When C on O's site with added H near the interface of amorphous SiO2 on amorphous InGaZnO4 (6.4 Å into the amorphous InGaZnO4 from interface 2) is calculated with TASK (remark: one site in one model; the glass itself may hold the carrier; includes a wider rearrangement of the stack; an unsure charge correction; its depth differs with its charge; the same calculation in HSE06 missed its lab check), the transition level above valence band of amorphous InGaZnO4 (+5/+3) is 2.12 eV.